Simulation summary

| Crystal | Case | Theory | Remark | Result |
|---|---|---|---|---|
| Si on C's site near the interface of nitrided SiO2 on the polar faces of 4H-SiC | 3.1 Å into the 4H-SiC from interface 2, the C face, (000-1), of 4H-SiC against nitrided SiO2, at a site bonded to 4 Si, Fermi level at the VBM of 4H-SiC, against Si and graphite | r2SCAN meta-GGA | one site in one model; not converged with the cell's size; not checked against measurements | defect formation energy E_f for q = +1 3.14 eV |
| atomic O adsorbed on Mo(110) precovered with 1.1 PhMe per nm² | periodic surface cell of 1.75 square nanometres | RPBE//rev-vdW-DF2 | the same calculation in rev-vdW-DF2 missed its lab check on clean surfaces | ΔE_form (ref. H₂O(g) and H₂(g)) -1.36 eV |
| CH₃O on Cl-precovered Rh(211) (5.6 Cl/nm²) | periodic surface cell of 1.07 square nanometres | optB88-vdW//rev-vdW-DF2 | the same calculation in rev-vdW-DF2 missed its lab check on clean surfaces | formation energy relative to CH₄(g), H₂O(g) and H₂(g) 1.04 eV; adsorption energy relative to that on the clean surface (positive = destabilized) 0.73 eV |
| V_As near the Al₂O₃/As-terminated In₀.₅Ga₀.₅As(001) interface | 9.7 Å into the In0.5Ga0.5As from interface 1, the upper As-terminated (001) face of In0.5Ga0.5As against Al2O3, at a site bonded to 2 Ga + 2 In, Fermi level at the VBM of In0.5Ga0.5As, against grey As | HSE06 hybrid DFT | one site in one model; not converged with the cell's size; not checked against measurements | defect formation energy E_f for q = -1 3.53 eV |
| CH₂CC on Al-terminated D0₂₃-ZrAl₃(110) | - | r2SCAN+rVV10//rev-vdW-DF2 | the same calculation in rev-vdW-DF2 missed its lab check | ΔE_form (ref. CH₄(g) and H₂(g)) 4.42 eV |
| C2H5 adsorbed on Ru(0001) precovered with 9.8 O per nm² | 1.02 nm² cell | rev-vdW-DF2 | this method missed its lab check on clean surfaces; the layer rearranges into a higher form than its reference, and a lower one may exist | ΔE_form (ref. CH₄(g) and H₂(g)) 1.22 eV; adsorption energy relative to that on the clean surface (positive = destabilized) 0.48 eV |
| atomic Ru adsorbed on Ru/Si-terminated CsCl-type RuSi(110) precovered with 14.4 Si per nm² | periodic surface cell of 0.97 square nanometres | optB88-vdW//rev-vdW-DF2 | the same calculation in rev-vdW-DF2 missed its lab check on clean surfaces | formation energy with respect to Ru(s) -0.39 eV; adsorption energy relative to that on the clean surface (positive = destabilized) -2.16 eV |
| V_O near the a-HfO₂/1L-MoS₂ interface | a-HfO₂, distance to interface 2: 4.3 Å, site coordination: 4 Hf, EF = E_VBM(ML MoS₂), reference: O₂ molecule | HSE06+D3(BJ) | one site in one model; not checked against measurements | defect formation energy E_f for q = +1 2.77 eV |
| Si-site Ga near the a-SiO₂/a-InGaZnO₄ interface | 1.0 Å into the amorphous SiO2 from interface 2, at a site bonded to 4 O, Fermi level at the VBM of amorphous InGaZnO4, against α-Ga and Si | HISS | one site in one model; a hybrid's energy for a metal is a doubtful reference; not checked against measurements | defect formation energy E_f for q = +1 3.33 eV; defect formation energy E_f for q = 0 5.43 eV; defect formation energy E_f for q = -1 6.57 eV |
| one H₂O added to a-Ga-Zn-O (Ga:Zn = 1:2), either as a molecule or as 2 OH | at a site beside a void where it rests at charge 0 as two hydroxyls, with O bonded to Ga at 1.92 Å, Zn at 2.00 Å, Zn at 2.19 Å, and O bonded to Ga at 1.86 Å, Zn at 1.95 Å, Fermi level at the conduction band minimum, against water vapour | HSE06 hybrid DFT | a learned potential made the glass; not checked against measurements, and a related check on crystals missed; without dispersion; one site in one model | E^f (q = 0) -1.09 eV |
| AlH(CH3) adsorbed on Al-terminated γ-TiAl(110) precovered with 4.4 N(CH3)2 per nm² | periodic surface cell of 1.37 square nanometres | optB88-vdW//rev-vdW-DF2 | the same calculation in rev-vdW-DF2 missed its lab check on clean surfaces; the layer rearranges into a higher form than its reference, and a lower one may exist | reaction energy for formation from Al(s) and CH₄(g) -0.71 eV; adsorption energy relative to that on the clean surface (positive = destabilized) -0.31 eV |
| near-interface oxygen vacancy in a-HfO₂/a-In₂O₃ | site in the amorphous HfO₂ film, 5.4 Å off interface 1, CN = 2 (Hf), electron chemical potential at the a-In₂O₃ VBM, with respect to O₂ molecules | HISS | one site in one model; not checked against measurements | defect formation energy E_f for q = +1 2.80 eV; defect formation energy E_f for q = 0 6.28 eV |
| cyclo[C(CH₃)CH(Si)CHCHCH] adsorbate on the Sc/Si-terminated (010) surface of ScSi (axis setting c < a < b) | - | RPBE//rev-vdW-DF2 | the same calculation in rev-vdW-DF2 missed its lab check; some starts fell apart, so it may be short-lived | formation energy relative to CH₄(g), SiH₄(g) and H₂(g) 7.07 eV |
| self-trapped holes (a peroxide at charge +2) in amorphous In-Ga oxide (In:Ga = 1:5) | on atoms within a few Å of an O site at the VBM, initially bonded to Ga (1.85 Å), Ga (1.90 Å) and In (2.23 Å), EF at the CBM, relative to the defect-free film | HISS | a learned potential made the glass; not checked against measurements, and a related check on crystals missed; a single hole may be bound too weakly; one site in one model | E^f (q = +1) 3.22 eV |
| interstitial hydrogen near the interface between amorphous HfO₂ and the underlying amorphous Al₂O₃ | 2.7 Å from interface 1 in a-HfO₂, bonded to 1 O for q = +1 and to 2 Hf for q = -1, EF at the VBM of a-HfO₂, relative to H₂ molecules | r2SCAN meta-GGA | one site in one model; not checked against measurements | defect formation energy E_f for q = -1 3.16 eV |
| Cl interstitial in amorphous In-Ga-Zn-O (In:Ga:Zn = 2:1:2) | at a site where it rests at charge -1 as a chloride ion, with Cl bonded to Zn at 2.57 Å, Ga at 2.60 Å, Zn at 2.63 Å, In at 2.66 Å, In at 2.98 Å, Fermi level at the conduction band minimum, against ½Cl2 | HSE06 hybrid DFT | a learned potential made the glass; not checked against measurements; one site in one model | E^f (q = -1) -0.39 eV |
| single N-for-O substitution in an amorphous oxide with cation composition In:Ga:Zn = 1:4:1 | at an O site with original Ga–O bond lengths of 1.85, 1.91 and 2.01 Å, EF at the CBM, referenced to ½N₂ and ½O₂ | HSE06 hybrid DFT | a learned potential made the glass; not checked against measurements, and a related check on crystals missed; one site in one model; includes a lasting rearrangement of the glass | E^f (q = -1) 3.20 eV |
| a Si vacancy near the interface of Si2N2O on Si(001) | 9.0 Å into the Si from interface 2, at a site bonded to 4 Si, Fermi level at the VBM of Si, against Si | r2SCAN meta-GGA | one site in one model; a broken-symmetry spin state; not checked against measurements | defect formation energy E_f for q = 0 3.90 eV |
| ZnF on Pt(111) | - | rev-vdW-DF2 | this method missed its lab check | formation energy with Zn(s), HF(g) and H₂(g) as reference states -1.26 eV |
| cyclic fragment cyclo[CCH₂CHCHCHCHCH₂CH] adsorbed at the Al/Cu-terminated (101) facet of θ-CuAl₂ | - | RPBE//rev-vdW-DF2 | the same calculation in rev-vdW-DF2 missed its lab check; the surface itself rearranges | ΔE_form (ref. CH₄(g) and H₂(g)) 11.09 eV |
| atomic H adsorbed on Al-terminated RuAl(100) precovered with 2.5 (EtCp) per nm² | 1.61 nm² cell | rev-vdW-DF2 | this method missed its lab check on clean surfaces; the layer rearranges into a higher form than its reference, and a lower one may exist; the search may have missed a lower arrangement of the layer | reaction energy of formation from gaseous H₂ 0.10 eV |
| Ir(CH₂CHCH₂)(CH₂CCH₂) adsorbed on an IrSi(011) slab (axes b < a < c), Si-terminated and precovered with 15.3 Si per nm² | periodic surface cell of 1.57 square nanometres | rev-vdW-DF2 | this method missed its lab check on clean surfaces; the surface itself rearranges; the layer is metastable | formation energy with Ir(s), CH₄(g) and H₂(g) as reference states 4.26 eV |
| atomic H adsorbed on Ni/Si-terminated NiSi(111) precovered with 5.2 I per nm² | 1.16 nm² cell | RPBE//rev-vdW-DF2 | the same calculation in rev-vdW-DF2 missed its lab check on clean surfaces | reaction energy of formation from gaseous H₂ 0.04 eV; adsorption energy relative to that on the clean surface (positive = destabilized) 0.57 eV |
| NiHCl on Al-terminated NiAl(100) | - | r2SCAN+rVV10//rev-vdW-DF2 | the same calculation in rev-vdW-DF2 missed its lab check | reaction energy for formation from Ni(s) and HCl(g) -3.07 eV |
| Ni(CH2CHCH2)Cp adsorbed on Si-terminated NiSi2(111) precovered with 5.2 CH3 per nm² | periodic surface cell of 1.15 square nanometres | optB88-vdW//rev-vdW-DF2 | the same calculation in rev-vdW-DF2 missed its lab check on clean surfaces | formation energy from gas-phase (allyl)(cyclopentadienyl)nickel -0.90 eV; adsorption energy relative to that on the clean surface (positive = destabilized) 0.94 eV |
| CH₃CH(CH₃)O* on TiSi₂(131) (C54 phase, Si/Ti termination, cell with a < b < c) | - | RPBE//rev-vdW-DF2 | the same calculation in rev-vdW-DF2 missed its lab check | formation energy relative to CH₄(g), H₂O(g) and H₂(g) 1.30 eV |
| SiH₂CH₃* on CoSi₂(111) (Si-terminated) with 9.9 Cl per nm² pre-adsorbed | periodic surface cell of 1.12 square nanometres | r2SCAN+rVV10//rev-vdW-DF2 | the same calculation in rev-vdW-DF2 missed its lab check on clean surfaces; the surface itself rearranges; the layer rearranges into a higher form than its reference, and a lower one may exist; an adsorbed state may be short-lived; the layer has a lower arrangement that the search missed; may include a further rebuilding of the surface | formation energy relative to CH₄(g), SiH₄(g) and H₂(g) 1.68 eV; adsorption energy relative to that on the clean surface (positive = destabilized) 2.43 eV |
| interstitial O near the interface of GeO2 on Ge(001) | 1.2 Å into the Ge from interface 1, bonded to 2 Ge at charge 0, bonded to 2 Ge at charge -2, Fermi level at the VBM of Ge, against O2 molecules | HISS | one site in one model; not converged with the cell's size; not checked against measurements | defect formation energy E_f for q = 0 -2.28 eV |
| SiO₂/Si(110) interface with a nearby oxygen vacancy | d = 2.4 Å into a-SiO₂ from interface 1, 2 Si nearest neighbors, EF − EV(Si) = 0, O₂-molecule chemical potential | r2SCAN meta-GGA | one site in one model; not checked against measurements | defect formation energy E_f for q = +1 8.20 eV; defect formation energy E_f for q = 0 5.66 eV |
| AlHCp adsorbed on Al/Cu-terminated η2-CuAl(001) (axes b < c < a) | - | RPBE//rev-vdW-DF2 | the same calculation in rev-vdW-DF2 missed its lab check | formation energy with Al(s), CH₄(g) and H₂(g) as reference states 6.19 eV |
| substitutional F at the O site in amorphous In₂O₃ | replacing O that was bonded to In at 2.10, 2.18, 2.21 and 2.22 Å, Fermi energy at the conduction band edge, with respect to ½F₂ and ½O₂ | DD-PBE0 | a learned potential made the glass; not checked against measurements; one site in one model | E^f (q = +1) -1.32 eV |
| Ga on Hf's site near the interface of amorphous HfO2 on amorphous InGaZn4O7 | 6.0 Å into the amorphous HfO2 from interface 2, at a site bonded to 6 O, Fermi level at the VBM of amorphous InGaZn4O7, against α-Ga and hcp Hf | HSE06 hybrid DFT | one site in one model; not converged with the cell's size; a hybrid's energy for a metal is a doubtful reference; not checked against measurements | defect formation energy E_f for q = +3 4.82 eV |